compound, space group, case, theory, remark, result
orthorhombic ReIr5, #65, -, HSEsol, -, average DOS within approximately ±0.2 eV of the Fermi level 0.561 states/eV per atom; modulus of rigidity (Hill average) 268.9 GPa; polycrystalline Young's modulus (Hill) 665.0 GPa; ν (Hill average) 0.237; longitudinal wave speed cL in a polycrystal 5.823 km s⁻¹; transverse elastic wave velocity in the polycrystal 3.420 km s⁻¹
tetragonal LaCu3Si, #99, -, HSE06, -, average DOS within approximately ±0.2 eV of the Fermi level 0.517 states/eV per atom
tetragonal CaAgO2, #123, fixed SrAgO2 cell, HSE06, -, average DOS within approximately ±0.2 eV of the Fermi level 0.129 states/eV per atom
cubic MnGa, #198, -, r2SCAN+rVV10, -, average DOS within approximately ±0.2 eV of the Fermi level 0.536 states/eV per atom; spin polarisation near the Fermi level -67.36 %; largest single-site spin moment (m_max) 3.364 Bohr magnetons
tetragonal V2TaSi2, #127, -, HSE06, "doubtful: the average over energy may be far from the value at the Fermi level itself, and can even change the other way", average DOS within approximately ±0.2 eV of the Fermi level 0.482 states/eV per atom
orthorhombic TiIr, #62, -, SOGGA11, doubtful: it relaxed to a cell whose proportions differ from the given one's by over 8%, average DOS within approximately ±0.2 eV of the Fermi level 0.845 states/eV per atom
rhombohedral Sc2SbS, #160, -, HSE06, -, average DOS within approximately ±0.2 eV of the Fermi level 0.544 states/eV per atom; mean Fermi speed 3.515 10⁵ m/s
cubic Cr3Si, #225, uniaxial [001] strain of -1.6%, PBEsol, -, average DOS within approximately ±0.2 eV of the Fermi level 0.860 states/eV per atom; mean Fermi speed 2.958 10⁵ m/s; spin polarisation near the Fermi level -2.09 %; largest single-site spin moment (m_max) 0.557 Bohr magnetons; ΔE vs. the undeformed cell 1.570 meV per atom; σ_uniaxial (tensile > 0) -2.389 GPa